Formula  System  Functional  Minimum cobalt-to-chlorine bond distance [angstrom]  Maximum Co–Cl bond length [angstrom]  Bond distance between cobalt and the hydroxyl oxygen [angstrom]
[CoCl₃(OH)]²⁻(aq)  tetrahedral, quartet  B3LYP-D4/C-PCM with no outer waters  2.338  2.347  1.940